cubic NbK$_2$SbO$_6$ (Fm-3m), same cell size and shape as K$_2$NbBiO$_6$ by DSH -> calculated bandgap 4.0 eV